trigonal Al3SbAs2 [P3m1, no. 156] by HSE06@PBE -> calculated Eg^dir 1.161 eV